Computed values

r2SCAN meta-GGA predicts that a-SiOₓ, x = 1.5, with a single Al interstitial (charge q = +1, average of all cells) (remark: the glass is a bond-switching model) has a transition-state total magnetic moment for migration of 0 μB, a nearest-neighbor distance of Al at the transition state of migration of 1.79 Å and a glass strain energy at the top of the migration barrier of 3.08 eV. HSE06 hybrid DFT gives Ru on Pt's site in free-standing monolayer 1T-PtSe2 (remark: the spin is unsure; such sites, shapes and spins missed their lab check) a total magnetic moment (spin only) in charge state +1 of 1 μB.